Relaxed structures from a DFT study of an Al vacancy near the interface of Si3N4 on the polar faces of Al0.25Ga0.75N

They can include metastable forms and reference structures, such as a clean host or a free molecule. Learned potentials proposed many of the starting structures, and made any amorphous part.

A periodic cell (Al19Ga55H21N146Si50, net moment 1 μB), relaxed in r2SCAN:
291
Lattice="11.4786 0 0 -0.4415 11.4701 0 -0.3003 -0.2072 23.7841" pbc="T T T"
H 7.282 10.262 0.017
N 10.196 1.164 0.467
N 0.031 6.583 0.576
N 9.176 4.386 0.699
N 6.977 1.953 0.76
N 3.82 2.692 0.841
N 0.741 3.486 0.848
N 6.079 5.006 0.772
N 10.555 9.626 0.844
N 4.293 11.048 0.771
N 1.631 0.373 0.939
N 8.311 7.35 0.94
N 5.236 8.01 0.915
N 2.113 8.847 0.86
N 3.077 5.77 1.001
N 7.463 10.389 1.002
Ga 8.729 2.465 1.238
Al 0.402 1.641 1.347
Al 9.247 10.928 1.313
Ga 6.532 0.249 1.41
Ga 3.353 0.862 1.43
Ga 5.684 3.161 1.395
Ga 1.761 7.007 1.425
Ga 10.148 7.802 1.388
Al 0.832 10.146 1.415
Ga 2.555 4.053 1.487
Ga 10.951 4.813 1.464
Ga 7.828 5.549 1.453
Al 4.75 6.239 1.466
Ga 3.892 9.298 1.493
Ga 6.98 8.602 1.552
N 8.782 2.466 3.223
N 9.227 10.884 3.233
N 0.361 1.694 3.26
N 0.852 10.027 3.325
N 6.521 0.172 3.356
N 3.489 0.92 3.373
N 5.659 3.293 3.35
N 2.556 4.01 3.438
N 10.98 4.747 3.4
N 7.81 5.528 3.359
N 4.804 6.302 3.383
N 1.689 7.059 3.437
N 10.12 7.762 3.363
N 3.878 9.283 3.421
N 6.937 8.584 3.459
Ga 1.687 0.392 3.907
Ga 10.088 1.205 3.92
Ga 6.995 1.982 3.928
Al 3.025 5.79 3.935
Ga 10.544 9.599 3.943
Ga 3.908 2.716 3.984
Ga 9.171 4.235 4
Al 6.079 5.032 3.975
Ga 8.316 7.304 3.992
Al 5.202 8.05 4.018
Al 2.12 8.814 4.009
Ga 7.449 10.407 3.966
Ga 4.342 11.111 4.023
Ga 0.818 3.404 4.102
Ga -0.054 6.481 4.098
N 1.704 0.42 5.876
N 10.123 1.232 5.869
N 6.954 1.915 5.89
N 3.888 2.731 5.922
N 9.056 4.235 5.855
N 6.049 5.043 5.854
N 2.954 5.809 5.859
N 8.311 7.353 5.925
N 5.17 8.114 5.898
N 2.151 8.828 5.911
N 10.536 9.608 5.895
N 7.428 10.447 5.919
N 4.366 11.104 5.975
N -0.05 6.477 6.188
Ga 0.446 1.828 6.426
Al 6.541 0.198 6.521
Ga 3.456 0.945 6.541
Ga 8.752 2.505 6.467
Ga 5.67 3.25 6.512
Ga 2.496 4.003 6.473
Ga 7.853 5.527 6.464
Ga 4.751 6.299 6.519
Ga 6.96 8.64 6.503
Al 3.886 9.36 6.524
Ga 9.225 10.925 6.528
Al 1.764 7.094 6.553
Ga 10.046 7.868 6.598
Ga 0.821 10.135 6.557
N 0.015 5.156 6.831
N 11.085 5.033 8.213
N 6.545 0.243 8.427
N 0.427 1.782 8.444
N 8.774 2.544 8.421
N 2.613 4.035 8.436
N 7.814 5.605 8.412
N 1.764 7.163 8.422
N 6.939 8.659 8.449
N 3.932 9.364 8.414
N 3.431 1.025 8.505
N 5.638 3.308 8.475
N 4.825 6.34 8.479
N 10.084 7.992 8.52
N 0.846 10.232 8.527
N 9.215 10.963 8.48
Ga 9.214 4.377 8.876
Al 6.11 5.056 9.034
Ga 8.298 7.396 9.023
Al 5.222 8.118 9.03
Al 1.72 0.508 9.128
Ga 10.104 1.289 9.054
Ga 6.995 2.032 9.066
Al 3.907 2.78 9.07
Ga 0.859 3.576 9.066
Ga 3.03 5.841 9.09
Ga -0.012 6.766 9.059
Ga 2.178 8.925 9.133
Ga 7.434 10.441 9.075
Ga 4.322 11.168 9.058
Ga 10.555 9.766 9.206
N 9.246 4.359 10.839
N 6.143 5.029 10.93
N 8.348 7.42 10.927
N 5.214 8.119 10.918
N 10.088 1.333 11.009
N 7.055 2.017 11.04
N 3.908 2.802 10.974
N 2.975 5.872 11.034
N -0.005 6.697 10.958
N 7.439 10.444 11.038
N 4.272 11.086 10.997
N 1.689 0.5 11.059
N 0.82 3.551 11.063
N 2.191 8.851 11.093
N 10.565 9.802 11.219
Al 8.812 2.627 11.513
Ga 10.979 4.913 11.502
Ga 7.888 5.644 11.539
Ga 6.476 0.206 11.578
Al 0.36 1.757 11.609
Ga 5.679 3.258 11.61
Ga 4.8 6.299 11.551
Ga 10.097 7.951 11.611
Ga 6.986 8.631 11.566
Al 3.941 9.308 11.615
Ga 3.479 1.006 11.686
Al 1.688 7.11 11.682
Ga 9.135 11.074 11.741
Ga 2.612 4.089 11.763
Ga 0.951 10.165 11.866
H 0.26 1.59 13.19
H 3.708 1.154 13.265
N 8.959 2.974 13.334
N 6.097 0.031 13.409
N 10.805 5.223 13.429
N 5.008 6.13 13.45
N 6.981 8.301 13.45
N 8.088 5.787 13.461
N 1.401 7.176 13.549
N 9.997 7.84 13.499
N 2.949 4.293 13.644
N 4.062 8.719 13.56
N 5.574 3.164 13.71
N 9.027 0.026 13.78
H -0.007 4.554 13.849
N 1.578 9.858 13.814
H 6.546 3.418 13.926
Si 9.159 4.586 13.907
Si 8.397 7.43 13.997
Si 5.489 7.639 14.042
H 4.267 9.65 13.961
Si -0.208 6.862 14.114
Si 4.553 4.674 14.202
H 0.445 2.676 14.28
Si 2.386 8.37 14.317
H 9.326 11.002 14.332
Si 5.609 1.366 14.437
Si 8.844 1.754 14.528
Si 6.962 11.209 14.474
N 0.549 3.414 14.991
N 7.269 1.416 15.122
Si 2.171 3.917 15.111
Si 0.89 10.62 15.109
N 1.516 0.823 15.37
N 10.662 10.66 15.526
N 9.202 4.334 15.574
N 10.094 1.855 15.741
N 3.367 2.753 15.697
N 8.46 7.859 15.709
N 4.66 0.482 15.758
N 5.685 7.673 15.753
N 6.593 10.198 15.778
N 4.704 4.849 15.937
N -0.386 6.798 15.865
Si 10.614 3.474 16.014
N 2.803 8.06 16.006
Si -0.112 0.821 16.129
Si 3.018 1.193 16.133
H 9.02 5.119 16.184
N 1.948 5.266 16.243
Si 7.035 8.604 16.289
Si 9.8 7.588 16.748
Si 4.368 7.942 16.75
N 1.276 10.035 16.749
Si 4.536 3.356 16.833
Si 5.267 10.88 16.771
H 6.427 2.084 16.929
Si 0.496 5.759 17.004
Si 3.44 5.405 17.051
Si -0.378 10.209 17.147
N 4.24 9.592 17.381
N 11.064 4.215 17.462
Si 2.501 9.177 17.451
N 5.694 2.379 17.579
H 6.807 6.049 17.692
N 2.592 1.362 17.782
N 10.294 8.921 17.79
N -0.159 0.327 17.853
N 9.394 6.437 17.941
N 6.85 0.133 18.029
N 3.49 4.013 18.05
N 4.052 6.71 17.951
N 7.079 8.777 18.003
H 2.038 0.623 18.187
N 0.601 6.748 18.445
H 8.734 2.143 18.509
Si 7.923 5.994 18.649
Si 7.367 10.368 18.734
Si 2.669 2.739 18.791
Si 10.056 3.888 18.906
Si 5.908 1.286 19.011
N 9.635 2.209 18.977
N 8.35 4.432 19.199
Si 10.562 6.511 19.228
N 2.101 8.85 19.187
Si 10.354 0.688 19.276
N 8.974 10.673 19.359
Si 10.105 9.296 19.496
Si 6.5 8.13 19.569
Si 4.27 6.282 19.676
N 4.975 -0.06 19.809
N 1.296 3.03 19.825
Si 1.599 7.269 19.801
N 10.924 4.976 19.935
N 3.812 2.303 19.975
N 5.42 4.907 20.025
N 2.56 5.864 20.135
N 7.496 6.867 20.101
N 4.892 7.927 20.122
N 6.396 2.482 20.234
N 9.898 7.77 20.174
N 6.637 9.758 20.171
Si 7.108 4.049 20.303
N 2.137 0.321 20.358
N -0.032 9.888 20.45
Si 1.712 10.065 20.432
Si 1.118 4.653 20.478
Si 4.889 3.373 20.616
Si 3.77 0.742 20.651
Si 4.777 9.738 20.654
Si 1.12 1.595 20.907
N 10.981 0.935 20.993
H -0.393 10.7 20.967
Si 8.692 7.374 21.328
N 0.698 7.363 21.434
H 0.152 8.224 21.391
N 3.131 9.873 21.524
Si 7.254 10.095 21.772
N 8.357 0.283 22.008
N 7.346 4.32 22.045
N 0.768 4.819 22.194
N 9.543 6.027 22.231
N 8.203 8.749 22.178
H 7.555 0.828 22.347
N 4.063 0.934 22.332
N 4.498 3.641 22.273
N 5.524 10.143 22.258
Si 9.801 1.244 22.377
N 1.659 2.287 22.399
N 10.102 3.026 22.388
H 5.464 6.132 22.404
Si -0.168 6.229 22.525
Si 8.956 4.397 22.707
Si 5.758 4.741 22.806
Si 4.04 10.815 22.807
Si 3.413 2.403 22.903
Si 0.361 3.338 22.907
H 1.879 8.592 23.623
H 10.186 9.369 23.605
H 7.98 7.314 23.713
H 4.97 7.857 23.678

A periodic cell (Al19Ga55H21N146Si50, charge +1, net moment 4 μB), relaxed in r2SCAN:
291
Lattice="11.4786 0 0 -0.4415 11.4701 0 -0.3003 -0.2072 23.7841" pbc="T T T"
H 7.257 10.321 0.014
N 10.193 1.202 0.462
N 0.039 6.634 0.531
N 9.17 4.411 0.673
N 6.981 1.983 0.77
N 3.828 2.717 0.831
N 0.745 3.524 0.832
N 6.082 5.029 0.761
N 2.122 8.903 0.83
N 10.559 9.686 0.808
N 4.297 11.085 0.773
N 1.632 0.419 0.935
N 3.098 5.806 0.933
N 8.294 7.377 0.901
N 5.237 8.045 0.903
N 7.461 10.426 0.997
Ga 8.734 2.496 1.228
Al 0.399 1.679 1.346
Ga 10.13 7.864 1.313
Al 9.244 10.969 1.304
Ga 6.531 0.282 1.42
Ga 3.352 0.897 1.439
Ga 5.684 3.19 1.398
Ga 10.947 4.876 1.389
Ga 7.828 5.58 1.43
Al 4.76 6.273 1.446
Ga 1.79 7.054 1.362
Al 0.835 10.191 1.407
Ga 2.575 4.099 1.451
Ga 6.98 8.636 1.537
Ga 3.897 9.334 1.49
N 8.784 2.507 3.23
N 9.221 10.936 3.223
N 0.35 1.754 3.26
N 10.957 4.847 3.308
N 7.817 5.554 3.348
N 10.092 7.843 3.269
N 0.856 10.075 3.319
N 6.52 0.207 3.366
N 3.482 0.958 3.384
N 5.657 3.321 3.355
N 2.57 4.061 3.396
N 4.818 6.329 3.367
N 1.737 7.11 3.353
N 6.941 8.614 3.444
N 3.892 9.322 3.415
Ga 1.675 0.446 3.919
Ga 10.092 1.24 3.931
Ga 6.994 2.013 3.927
Ga 9.198 4.285 3.916
Al 3.037 5.829 3.921
Ga 10.54 9.645 3.92
Ga 3.894 2.757 3.989
Ga 0.787 3.527 3.953
Al 6.085 5.058 3.968
Ga -0.041 6.606 3.967
Ga 8.328 7.343 3.963
Al 5.21 8.079 4.008
Al 2.132 8.853 3.991
Ga 7.45 10.434 3.961
Ga 4.337 11.145 4.029
N 9.01 4.218 5.817
N 1.692 0.441 5.894
N 10.091 1.214 5.888
N 6.974 1.939 5.899
N 3.902 2.748 5.934
N 0.92 3.393 5.867
N 6.09 5.045 5.858
N 3.003 5.842 5.851
N 0.024 6.8 5.866
N 8.324 7.363 5.904
N 5.188 8.128 5.891
N 2.179 8.858 5.896
N 10.526 9.662 5.875
N 7.415 10.451 5.917
N 4.364 11.127 5.984
Al 6.538 0.202 6.528
Ga 8.755 2.456 6.522
Ga 5.676 3.255 6.529
Ga 2.583 4.065 6.542
Ga 7.855 5.581 6.505
Ga 4.772 6.322 6.518
Al 1.76 7.101 6.507
Ga 10.081 7.887 6.538
Ga 6.969 8.643 6.498
Al 3.898 9.369 6.522
Ga 0.829 10.128 6.543
Ga 9.2 10.911 6.538
Ga 3.447 0.961 6.558
Ga 0.366 1.704 6.575
N 6.535 0.204 8.435
N 7.822 5.551 8.435
N 1.743 7.088 8.392
N 6.944 8.616 8.448
N 3.925 9.322 8.416
N 3.422 0.991 8.53
N 0.418 1.676 8.54
N 8.757 2.481 8.458
N 5.637 3.275 8.496
N 2.625 3.997 8.5
N 4.826 6.308 8.485
N 10.1 7.907 8.474
N 0.847 10.177 8.523
N 9.211 10.907 8.493
N 11.003 4.777 8.624
Ga 9.189 4.296 8.996
Al 6.106 5.025 9.048
Ga -0.033 6.607 8.998
Ga 8.315 7.353 9.015
Al 5.223 8.083 9.028
Ga 10.089 1.223 9.116
Ga 6.982 1.983 9.086
Al 3.908 2.74 9.097
Ga 0.859 3.485 9.122
Ga 3.024 5.803 9.098
Ga 2.158 8.852 9.112
Ga 7.429 10.398 9.077
Ga 4.31 11.125 9.061
Al 1.721 0.436 9.17
Ga 10.558 9.686 9.183
N 9.183 4.301 10.944
N 6.127 4.993 10.95
N -0.014 6.646 10.945
N 8.342 7.374 10.925
N 5.21 8.075 10.92
N 3.911 2.746 11.011
N 7.434 10.4 11.043
N 4.266 11.036 11.007
N 1.69 0.439 11.102
N 10.072 1.285 11.061
N 7.041 1.967 11.064
N 2.968 5.822 11.063
N 2.182 8.793 11.084
N 0.83 3.475 11.153
N 10.558 9.746 11.207
Ga 10.963 4.861 11.488
Ga 6.47 0.152 11.58
Al 8.788 2.568 11.572
Ga 5.681 3.219 11.612
Ga 7.865 5.613 11.573
Ga 4.79 6.266 11.552
Ga 10.097 7.894 11.594
Ga 6.984 8.589 11.557
Al 3.927 9.257 11.603
Ga 3.479 0.944 11.711
Al 0.353 1.691 11.662
Ga 2.612 4.027 11.744
Al 1.666 7.061 11.672
Ga 9.134 11.013 11.75
Ga 0.939 10.102 11.859
H 0.228 1.513 13.245
H 3.728 1.118 13.29
N 6.111 -0.005 13.416
N 8.933 2.939 13.382
N 10.776 5.199 13.432
N 6.972 8.279 13.449
N 8.057 5.766 13.497
N 4.991 6.107 13.465
N 9.988 7.811 13.491
N 1.404 7.113 13.557
N 4.051 8.685 13.559
N 3 4.24 13.699
N 9.036 -0.014 13.799
N 5.595 3.134 13.75
H -0.035 4.529 13.839
N 1.559 9.803 13.815
H 6.58 3.37 13.932
Si 9.138 4.561 13.925
Si 8.39 7.412 14.005
Si 5.484 7.629 14.048
H 4.251 9.621 13.95
Si -0.225 6.829 14.111
Si 4.632 4.65 14.246
H 0.452 2.67 14.287
Si 2.38 8.329 14.322
H 9.338 10.963 14.349
Si 5.646 1.328 14.437
Si 6.975 11.165 14.478
Si 8.852 1.71 14.555
N 0.541 3.413 14.997
N 7.278 1.37 15.145
Si 0.891 10.594 15.104
Si 2.13 3.949 15.17
N 1.532 0.803 15.357
N 10.67 10.653 15.529
N 9.191 4.324 15.597
N 3.326 2.791 15.723
N 8.46 7.857 15.711
N 4.663 0.5 15.752
N 10.104 1.843 15.759
N 5.684 7.655 15.757
N 6.585 10.174 15.787
N -0.389 6.794 15.864
Si 10.602 3.468 16.028
N 4.74 4.843 15.966
N 2.805 8.042 16.012
Si -0.1 0.81 16.13
Si 3.029 1.177 16.109
H 9.028 5.122 16.198
N 1.954 5.289 16.261
Si 7.034 8.587 16.3
Si 9.801 7.589 16.749
N 1.282 10.026 16.744
Si 4.371 7.944 16.752
Si 5.275 10.877 16.776
H 6.441 2.075 16.93
Si 4.568 3.365 16.859
Si 0.484 5.771 17.015
Si 3.453 5.417 17.067
Si -0.368 10.203 17.152
N 4.236 9.596 17.369
N 11.076 4.218 17.463
Si 2.503 9.172 17.455
N 5.705 2.368 17.578
H 6.814 6.047 17.686
N 2.598 1.371 17.759
N 10.295 8.922 17.79
N -0.133 0.325 17.857
N 9.399 6.438 17.942
N 6.85 0.128 18.028
N 3.49 4.004 18.038
N 4.066 6.716 17.959
N 7.078 8.77 18.01
H 1.953 0.669 18.101
N 0.601 6.759 18.444
H 8.737 2.145 18.514
Si 7.927 5.995 18.648
Si 7.37 10.365 18.735
Si 2.67 2.731 18.795
Si 10.059 3.892 18.906
Si 5.913 1.277 19.021
N 9.646 2.211 18.965
N 8.354 4.431 19.193
Si 10.564 6.518 19.232
N 2.109 8.854 19.186
Si 10.362 0.691 19.274
N 8.978 10.679 19.349
Si 10.107 9.302 19.496
Si 6.502 8.131 19.579
Si 4.278 6.289 19.689
N 4.979 -0.063 19.807
N 1.302 3.031 19.816
Si 1.604 7.274 19.796
N 10.932 4.981 19.928
N 3.83 2.299 19.955
N 5.419 4.904 20.006
N 2.565 5.862 20.118
N 7.496 6.863 20.1
N 4.893 7.932 20.132
N 6.404 2.481 20.229
N 9.896 7.778 20.172
N 6.64 9.761 20.173
N 2.14 0.33 20.341
Si 7.114 4.049 20.296
N -0.028 9.895 20.445
Si 1.716 10.073 20.427
Si 1.125 4.658 20.469
Si 3.772 0.741 20.646
Si 4.897 3.372 20.612
Si 4.78 9.743 20.662
Si 1.123 1.598 20.905
N 10.985 0.94 20.989
H -0.389 10.706 20.964
Si 8.692 7.378 21.325
N 0.705 7.371 21.409
H 0.167 8.238 21.372
N 3.132 9.891 21.523
Si 7.258 10.101 21.774
N 8.362 0.29 22.003
N 7.342 4.329 22.031
N 0.775 4.832 22.179
N 9.546 6.032 22.208
N 8.203 8.752 22.172
H 7.558 0.836 22.339
N 4.067 0.95 22.323
N 4.499 3.652 22.261
N 5.525 10.155 22.26
Si 9.801 1.26 22.372
N 1.663 2.299 22.388
N 10.104 3.041 22.369
H 5.462 6.142 22.384
Si -0.164 6.245 22.5
Si 8.954 4.409 22.685
Si 5.757 4.755 22.797
Si 4.044 10.836 22.812
Si 3.417 2.416 22.898
Si 0.365 3.353 22.893
H 1.898 8.681 23.593
H 10.212 9.462 23.568
H 7.93 7.335 23.675
H 4.966 7.896 23.666

A periodic cell (Al19Ga55H21N146Si50, charge +3), relaxed in r2SCAN:
291
Lattice="11.4786 0 0 -0.4415 11.4701 0 -0.3003 -0.2072 23.7841" pbc="T T T"
H 7.271 10.312 0.012
N 10.198 1.206 0.474
N 0.053 6.65 0.532
N 9.184 4.412 0.682
N 7.015 1.989 0.828
N 3.849 2.717 0.832
N 6.113 5.031 0.777
N 2.143 8.908 0.816
N 10.572 9.69 0.799
N 4.317 11.088 0.774
N 0.756 3.536 0.865
N 8.31 7.356 0.926
N 5.26 8.05 0.899
N 1.652 0.416 0.975
N 3.127 5.823 0.981
N 7.474 10.422 0.997
Ga 8.769 2.509 1.224
Al 0.4 1.66 1.292
Ga 10.939 4.931 1.346
Ga 10.141 7.873 1.307
Al 9.252 10.968 1.282
Ga 6.546 0.273 1.403
Ga 3.385 0.893 1.414
Ga 5.705 3.201 1.381
Ga 2.622 4.108 1.382
Al 4.803 6.282 1.438
Ga 1.8 7.07 1.35
Al 0.848 10.177 1.39
Ga 7.855 5.561 1.465
Ga 7.003 8.632 1.522
Ga 3.918 9.336 1.472
N 9.235 10.941 3.215
N 0.357 1.744 3.269
N 8.816 2.541 3.289
N 10.982 4.883 3.297
N 1.765 7.125 3.341
N 10.11 7.851 3.265
N 0.869 10.073 3.313
N 6.54 0.21 3.364
N 3.503 0.959 3.377
N 5.67 3.331 3.36
N 2.592 4.061 3.415
N 7.88 5.523 3.42
N 4.864 6.33 3.372
N 6.969 8.61 3.44
N 3.917 9.327 3.405
Ga 0.807 3.542 3.55
Ga 1.705 0.431 3.862
Ga 10.084 1.227 3.912
Ga 7.007 2.017 3.888
Al 3.067 5.86 3.86
Ga 10.552 9.645 3.908
Ga 7.461 10.431 3.938
Ga 3.926 2.743 3.955
Ga 9.281 4.289 3.979
Al 6.12 5.057 3.973
Ga -0.003 6.657 4.021
Ga 8.359 7.35 3.963
Al 5.238 8.09 3.99
Al 2.159 8.86 3.973
Ga 4.359 11.142 4.011
N 3.033 5.874 5.816
N 1.706 0.464 5.862
N 10.072 1.208 5.881
N 6.985 1.952 5.883
N 3.905 2.746 5.912
N 6.152 5.037 5.869
N 0.027 6.727 5.887
N 8.35 7.361 5.911
N 5.21 8.146 5.879
N 2.21 8.877 5.881
N 10.528 9.685 5.868
N 7.407 10.454 5.905
N 4.365 11.146 5.972
N 9.386 4.268 6.072
Al 1.706 7.118 6.449
Al 6.533 0.2 6.524
Ga 5.714 3.257 6.538
Ga 7.886 5.61 6.546
Ga 4.832 6.366 6.509
Ga 10.151 7.857 6.486
Ga 6.988 8.645 6.499
Al 3.911 9.382 6.513
Ga 0.84 10.082 6.525
Ga 9.171 10.854 6.541
Ga 3.46 0.954 6.568
Ga 8.714 2.388 6.56
Ga 2.896 4.178 6.585
Ga 0.289 1.388 6.65
N 10.654 4.224 6.718
N 10.711 4.395 7.977
N 6.511 0.202 8.427
N 2.581 4.012 8.443
N 1.736 7.101 8.357
N 10.068 7.934 8.449
N 6.931 8.625 8.442
N 3.924 9.331 8.403
N 3.402 0.995 8.519
N 0.387 1.646 8.521
N 8.687 2.446 8.469
N 5.598 3.283 8.486
N 7.759 5.579 8.453
N 4.795 6.316 8.465
N 0.833 10.175 8.505
N 9.183 10.911 8.489
Ga 9.013 4.269 9.029
Ga 8.289 7.376 9.038
Al 5.212 8.093 9.04
Ga 6.91 1.964 9.127
Al 3.887 2.728 9.123
Ga 0.844 3.449 9.057
Al 6.051 5.035 9.075
Ga 3.007 5.842 9.118
Ga 0.018 6.901 9.069
Ga 2.183 8.891 9.125
Ga 7.397 10.401 9.105
Ga 4.301 11.125 9.082
Al 1.728 0.41 9.194
Ga 10.024 1.206 9.16
Ga 10.536 9.731 9.214
N 9.182 4.306 10.911
N -0.031 6.634 10.918
N 8.326 7.38 10.929
N 5.192 8.083 10.916
N 3.876 2.76 10.999
N 0.786 3.503 11.02
N 6.105 4.991 10.952
N 2.95 5.834 11.035
N 4.242 11.047 11.011
N 1.661 0.441 11.084
N 10.047 1.285 11.068
N 7.011 1.979 11.071
N 2.166 8.8 11.075
N 7.411 10.411 11.054
N 10.54 9.753 11.212
Ga 10.943 4.858 11.511
Ga 6.442 0.162 11.619
Al 0.338 1.707 11.634
Al 8.761 2.571 11.591
Ga 7.833 5.624 11.598
Ga 4.772 6.275 11.582
Ga 10.062 7.91 11.626
Ga 6.96 8.596 11.583
Al 3.917 9.266 11.633
Ga 3.446 0.957 11.736
Ga 5.642 3.224 11.669
Al 1.671 7.067 11.696
Ga 2.59 4.053 11.787
Ga 9.102 11.016 11.81
Ga 0.93 10.106 11.903
H 0.266 1.592 13.21
H 3.616 1.105 13.294
N 6.081 0.023 13.44
N 8.934 2.948 13.378
N 10.79 5.193 13.423
N 8.067 5.765 13.492
N 4.99 6.113 13.461
N 1.382 7.153 13.542
N 9.982 7.809 13.498
N 6.967 8.274 13.453
N 2.934 4.274 13.648
N 4.047 8.698 13.559
N 5.564 3.142 13.732
N 9.023 -0.009 13.803
N 1.558 9.831 13.809
H 6.535 3.403 13.945
H -0.024 4.524 13.861
Si 9.142 4.565 13.939
Si 8.381 7.412 14.021
H 4.247 9.628 13.965
Si -0.221 6.835 14.125
Si 5.476 7.62 14.061
Si 4.538 4.658 14.224
H 0.44 2.664 14.304
Si 2.373 8.344 14.329
H 9.322 10.973 14.374
Si 5.62 1.353 14.491
Si 6.954 11.184 14.497
Si 8.842 1.73 14.574
N 0.54 3.412 15
Si 2.163 3.904 15.129
Si 0.887 10.613 15.11
N 7.271 1.389 15.155
N 1.52 0.816 15.37
N 10.66 10.656 15.524
N 9.201 4.326 15.601
N 3.368 2.746 15.705
N 8.456 7.853 15.716
N 4.658 0.475 15.778
N 10.098 1.845 15.762
N 5.68 7.657 15.762
N 6.583 10.176 15.791
N 4.7 4.842 15.946
N -0.392 6.786 15.865
Si 10.614 3.466 16.038
N 2.798 8.05 16.006
Si -0.103 0.814 16.141
Si 3.016 1.187 16.148
H 9.018 5.109 16.215
N 1.947 5.262 16.244
Si 7.029 8.589 16.306
N 1.275 10.026 16.741
Si 4.534 3.351 16.849
Si 9.799 7.584 16.755
Si 4.362 7.933 16.758
Si 5.264 10.866 16.79
H 6.436 2.089 16.947
Si 0.497 5.753 17.011
Si 3.435 5.401 17.061
Si -0.378 10.2 17.147
N 4.234 9.581 17.386
N 11.073 4.213 17.477
Si 2.498 9.175 17.456
N 5.695 2.377 17.591
H 6.805 6.049 17.703
N 2.587 1.36 17.794
N 10.292 8.918 17.791
N -0.15 0.318 17.858
N 9.396 6.433 17.945
N 6.852 0.124 18.033
N 4.046 6.708 17.958
N 7.08 8.768 18.014
N 3.486 4.01 18.059
H 2.03 0.622 18.198
N 0.603 6.752 18.442
H 8.741 2.147 18.515
Si 7.925 5.995 18.656
Si 7.372 10.363 18.738
Si 2.663 2.74 18.8
Si 10.062 3.89 18.919
Si 5.921 1.279 19.015
N 9.641 2.21 18.986
N 8.356 4.432 19.204
Si 10.565 6.516 19.228
N 2.103 8.858 19.19
Si 10.357 0.686 19.271
N 8.977 10.673 19.363
Si 10.109 9.3 19.498
Si 6.499 8.127 19.577
Si 4.271 6.285 19.682
N 4.978 -0.056 19.815
N 1.289 3.033 19.834
Si 1.606 7.275 19.79
N 10.93 4.986 19.945
N 3.794 2.317 20.001
N 5.424 4.912 20.031
N 2.561 5.864 20.135
N 7.497 6.867 20.112
N 4.89 7.929 20.13
N 6.395 2.48 20.24
N 9.9 7.775 20.175
N 6.638 9.758 20.177
Si 7.108 4.048 20.292
N 2.139 0.325 20.373
Si 1.714 10.069 20.437
Si 1.129 4.663 20.47
N -0.031 9.893 20.456
Si 3.772 0.749 20.65
Si 4.892 3.379 20.614
Si 4.781 9.737 20.656
Si 1.125 1.602 20.911
N 10.984 0.943 20.999
H -0.393 10.702 20.975
Si 8.692 7.387 21.324
N 0.708 7.381 21.417
H 0.165 8.245 21.372
N 3.137 9.88 21.535
Si 7.263 10.098 21.77
N 8.365 0.294 22.01
N 7.352 4.323 22.039
N 0.783 4.839 22.197
N 9.549 6.04 22.226
N 8.211 8.756 22.193
N 4.073 0.944 22.335
H 7.55 0.853 22.287
Si 9.803 1.266 22.34
N 4.516 3.656 22.282
N 5.535 10.149 22.268
N 1.66 2.295 22.416
N 10.112 3.045 22.391
H 5.479 6.157 22.413
Si -0.16 6.255 22.48
Si 8.96 4.418 22.675
Si 5.778 4.761 22.791
Si 4.053 10.828 22.798
Si 3.431 2.417 22.883
Si 0.369 3.36 22.895
H 1.919 8.686 23.577
H 10.214 9.456 23.557
H 7.942 7.277 23.694
H 4.991 7.901 23.661
